crystal; space group; system; functional; remark; result
BeCdNCl; P3m1, #156; 5 GPa; GGA-PBEsol; -; dilatation ΔV/V -8.164 %
CaTiNP; R3m, #160; -; PET-OMAD-S (machine-learned potential); without LO-TO splitting; highest phonon wavenumber at q = 0 (without LO–TO splitting) 484 cm^-1
KCoF3; P4/mmm; -3% uniaxial strain along [100], other dimensions held; GGA-PBEsol; -; "mean nearest-neighbour distance 2.141 Å; shortest K nearest-neighbour distance 2.789 Å; longest K bond length in the first coordination shell 2.851 Å"
ordered SnS0.5SeTe0.5; P3m1, #156; -; rVV10; -; ΔHf -0.1 eV/atom
HfVO4; P2_1/c, #14; -; GGA-PBEsol; -; volume per atom 11 Å³ per atom
In2PAs; I-42d; -; GGA-PBE; -; volume per atom 28 Å³ per atom
WAl5; P6_322, #182; -; r²SCAN; -; "average DOS within approximately ±0.4 eV of the Fermi level 0.160 states/eV per atom; Voigt–Reuss–Hill shear modulus 112.2 GPa; polycrystalline Young's modulus (Hill) 265.6 GPa; C11 274.5 GPa; C12 71.48 GPa; C13 63.32 GPa"
HfZr4Se10; R-3m; -; MACE-MPA-0 (machine-learned potential); -; incompressibility 81 GPa
Sn; Ia-3, #206; -; GFN1-xTB (tight binding); -; relative energy E_rel (reference: P63/mmc structure) 23.37 meV/atom
RbNiCl3; P63/mmc; -2.25% biaxial strain in the (0001) plane, other dimensions held; GGA-PBE; -; magnetic moment per atom 0.4 μB/atom
ordered Sn0.5Si0.5O2; C2, #5; -; GGA-PBEsol; -; conduction-band effective mass 0.64 m₀
MgSiAs2; P3m1, #156; -; GGA-PBE; -; "average DOS within approximately ±0.2 eV of the Fermi level 0.224 states/eV per atom; Fermi velocity averaged over the Fermi surface 2.648 10⁵ m/s"
In3GaAl2N6; P3m1; -2% uniaxial strain along [0001]; MACE-MPA-0+D3(BJ) (machine-learned potential); -; volume per atom 13 Å³ per atom
MoSSe; P6_3mc, #186; under uniaxial strain of +1.6% in the [1-100] direction; GFN1-xTB (tight binding); doubtful: it relaxed to a cell whose proportions differ from the given one's by over 8%; lowest zone-centre optic mode frequency (negative when imaginary) 16.24 cm^-1
Co2Ni5; Immm, #71; -; PET-OMat-S (machine-learned potential); -; ΔHf 0.0 eV/atom
Co4NiSi10; I4/m, #87; -; PW91; doubtful: it includes the strain energy of another functional's geometry; ΔHf -0.4 eV/atom
zinc blende GaBi; F-43m, #216; under uniaxial strain of +0.5% in the [110] direction; PET-OMAD-S (machine-learned potential); -; "strain energy per atom 0.100 meV/atom; axial stress under uniaxial loading (tensile positive) 0.209 GPa"
In3P2Sb; P3m1; +1% biaxial strain in the (0001) plane; PET-OMAD-S (machine-learned potential); -; "strain energy per atom 1.799 meV/atom; direction-averaged in-plane stress σip (positive for tension) 1.005 GPa"
ordered LaIn0.5Ga0.5O3; R3, #146; -; MACE-MPA-0 (machine-learned potential); -; incompressibility 124 GPa
ReCl6; R-3; at 4 GPa; rev-vdW-DF2; -; "average DOS within approximately ±0.2 eV of the Fermi level 0.607 states/eV per atom; spin polarisation of the electronic states near the Fermi level 40.88 %; maximum local spin moment 0.681 μB"
Bi2Te2S; -; 2D sheet; PET-OMat-S (machine-learned potential); -; ΔHf -0.3 eV/atom
BiSbSeTe2; Cm; -; r2SCAN+D3(BJ); -; volume per atom 32 Å³ per atom
AlB3N4; Imm2, #44; 4.5 GPa; rev-vdW-DF2; -; volume per atom 9 Å³ per atom
Ti4CN3; P4/mmm; +2% uniaxial strain along [001]; GGA-PBE; -; volume per atom 10 Å³ per atom